Calculated properties

r2SCAN run on LuMn2Sn2 intermetallic (I4/mmm, No. 139), -4.5% biaxial strain in the (100) plane, other dimensions held (remark: not the ground state) finished: net moment = 0.04 μB per atom
HSE06+D3 run on C6H6N4O2 (P-1, No. 2) finished: calculated band gap = 3.93 eV
PET-OMAD-S (machine-learned potential) run on B5Al3N4As4 (R3m, No. 160) finished: energy of formation = -0.23 eV per atom
rev-vdW-DF2 run on ZrRe3S5Te3 (P3m1, No. 156) finished: calculated band gap = 0.00 eV